| Compound | Case | Method | Remark | Result |
|---|---|---|---|---|
| low-cristobalite SiO2(101) carrying 4.9 single (Q³) SiOH groups per 100 Å² | reaction O-AlH2(NEtMe2)* + NH3 → O-AlH(NH2)(NEtMe2)* + H2 (co-reactant's ligand exchange; following O-H* + AlH3(NEtMe2) → O-AlH2(NEtMe2)* + H2; the grafted Al is bonded to one O of the surface), 1.63 nm² supercell | RPBE//r2SCAN+rVV10 | not checked against measurements | binding energy of the reactant to the surface (negative if bound) -0.24 eV; net energy change from isolated reactants to isolated products -0.60 eV; net energy change from isolated reactants to isolated products at the most favorable site examined -0.62 eV; reaction energy from isolated reactants to adsorbed products (before desorption) -0.58 eV; ΔE for desorption of the volatile product -0.02 eV |
| H-covered Si(001)-2×1 | reaction GeH3SiH3(g) + H* → GeH3* + SiH4(g) (exchange with a surface group; the molecule's Ge atom gives one of its own H atoms to the leaving group, and takes the surface's) at a surface Si atom, 2.36 nm² cell | RPBE//r2SCAN+rVV10 | not checked against measurements | binding energy of the reactant to the surface (negative if bound) 0.37 eV; net energy change from isolated reactants to isolated products -0.09 eV; reaction energy from isolated reactants to adsorbed products (before desorption) 0.03 eV; ΔE for desorption of the volatile product -0.12 eV |
| β-Si3N4(0001) terminated with 6.0 NH2/nm² and 6.0 NH/nm² | etch step (*N)2(*NH)SiF + HF(g) → (*N)2SiF2···*NH2 (HF adding across the Si-N back bond (to *NH), with a neighbouring group of the surface as the proton's relay), 1.50 nm² surface cell | rev-vdW-DF2//r2SCAN+rVV10 | not checked against measurements | adsorption energy E_ads prior to reaction, with negative values for exothermic adsorption -0.74 eV |